## rhombohedral IrNiSi4 (R-3m)
DFT (PBEsol) results
incompressibility: 176 GPa